Computed values

With optB88-vdW on rev-vdW-DF2 geometries, we obtain for an ordered monolayer of the thiol C7H8S (R-SH → RS* + ½ H2, R = benzyl) on adsorbate-free Al(111) surface (4.15 molecules per nm², 2 per cell) (remark: not checked against measurements; a thicker slab binds a little more weakly) a ΔE_rxn per molecule (vs uncoated surface + gas, negative if favourable) of -1.74 eV.